Calculated properties

orthorhombic HfNb2O8Zr (Amm2), +1% biaxial strain in the (001) plane by GGA-PBEsol (remark: doubtful: the average over energy may be far from the value at the Fermi level itself, and can even change the other way) => D(E) averaged from about 0.4 eV below to about 0.4 eV above E_F 0.562 states/eV per atom
cubic BaBiFeO6Pb (F-43m), no spin by DFT-LDA (remark: doubtful) => D(E) averaged from about 0.4 eV below to about 0.4 eV above E_F 0.839 states/eV per atom
orthorhombic Hf2NbO8Ti (Pmmm), +2.4% biaxial strain in the (100) plane by SCAN (remark: doubtful) => D(E) averaged from about 0.4 eV below to about 0.4 eV above E_F 0.207 states/eV per atom
monoclinic C4Ge2Si5Sn (Cm), +1.5% biaxial strain in the (010) plane by GGA-PBEsol => D(E) averaged from about 0.4 eV below to about 0.4 eV above E_F 0.152 states/eV per atom, ΔE vs. the undeformed cell 5.450 meV atom⁻¹, average in-plane normal stress (+ tensile, − compressive) 4.210 GPa
monoclinic C2TaTi (P2/m), -1.5% uniaxial strain along [001] by GGA-PBEsol => D(E) averaged from about 0.4 eV below to about 0.4 eV above E_F 0.284 states/eV per atom, ΔE vs. the undeformed cell 3.685 meV atom⁻¹, uniaxial stress σ (positive in tension) -7.345 GPa
trigonal NbSSeTaTe2 (P3m1), at 8 GPa by DFT-LDA => D(E) averaged from about 0.4 eV below to about 0.4 eV above E_F 0.789 states/eV per atom
trigonal MoNbSSe3 (P3m1) by optB88-vdW => D(E) averaged from about 0.4 eV below to about 0.4 eV above E_F 0.440 states/eV per atom
cubic C2ScTa (Fd-3m) by GGA-PBE => D(E) averaged from about 0.4 eV below to about 0.4 eV above E_F 0.153 states/eV per atom
hexagonal Nb5P6 (P63/mcm), -0.75% biaxial strain in the (0001) plane by GGA-PBEsol => D(E) averaged from about 0.4 eV below to about 0.4 eV above E_F 0.453 states/eV per atom, ΔE vs. the undeformed cell 1.447 meV atom⁻¹, average in-plane normal stress (+ tensile, − compressive) -1.726 GPa
Fe2PtCo9 (P4/mmm) by GGA-PBEsol => D(E) averaged from about 0.4 eV below to about 0.4 eV above E_F 1.198 states/eV per atom, spin polarization near the Fermi level -37.14 %, maximum local spin moment 2.449 Bohr magnetons
trigonal Se5Sn2Te3W2 (P3m1) by rev-vdW-DF2 => D(E) averaged from about 0.4 eV below to about 0.4 eV above E_F 0.324 states/eV per atom
rhombohedral N7NbTi4Zr2 (R-3m) by rSCAN => D(E) averaged from about 0.4 eV below to about 0.4 eV above E_F 0.393 states/eV per atom
RuCo2NiSi8 (R3m), at 5 GPa by GGA-PBEsol => D(E) averaged from about 0.4 eV below to about 0.4 eV above E_F 0.304 states/eV per atom
GaIn2As3 (Cmcm), at 2 GPa by GGA-PBEsol => D(E) averaged from about 0.4 eV below to about 0.4 eV above E_F 0.472 states/eV per atom
tetragonal Co4RuSi10 (I4/mmm), +2% biaxial strain in the (001) plane by GGA-PBE => D(E) averaged from about 0.4 eV below to about 0.4 eV above E_F 0.419 states/eV per atom, ΔE vs. the undeformed cell 4.928 meV atom⁻¹, average in-plane normal stress (+ tensile, − compressive) 2.944 GPa
orthorhombic Nb3O8Ti (Cmmm) by r²SCAN => D(E) averaged from about 0.4 eV below to about 0.4 eV above E_F 0.373 states/eV per atom, Voigt–Reuss–Hill shear modulus 106.9 GPa, VRH Young's modulus 281.4 GPa